DFT results

1. the reaction Al(N(CH3)2)2(EtCp)* → Al(N(CH3)2)(EtCp)* + N(CH3)2* on Al/Ru-terminated RuAl(110): rev-vdW-DF2 r(Al···N) of the scissile bond in the transition structure 2.56 Å, modulus of the imaginary harmonic frequency of the transition structure on a rigid slab 290 cm-1, net charge on the adsorbate at the saddle point (Bader partitioning) -0.46 e, ZPE correction to Ea,fwd -0.09 eV
2. reaction AlH2(N(CH3)2)* → AlH2* + N(CH3)2* on Al/Cu-terminated η2-CuAl(001) (axes b < c < a): rev-vdW-DF2 r(Al···N) of the scissile bond in the transition structure 3.32 Å, modulus of the imaginary harmonic frequency of the transition structure on a rigid slab 20 cm-1, ZPE correction to Ea,fwd -0.06 eV
3. reaction Al(N(CH3)2)3Cl* → Al(N(CH3)2)2Cl* + N(CH3)2* on Al/Cu-terminated θ-CuAl2(101): rev-vdW-DF2 (remark: the surface itself rearranges; the barrier may be too low, as DFT didn't follow the whole path) r(Al···N) of the scissile bond in the transition structure 2.84 Å, modulus of the imaginary harmonic frequency of the transition structure on a rigid slab 66 cm-1, net charge on the adsorbate at the saddle point (Bader partitioning) -1.18 e, ZPE correction to Ea,fwd -0.04 eV